Calculated properties

RhRu₇ (#187), under 10 GPa / PBEsol / volume 14.1 Å³/atom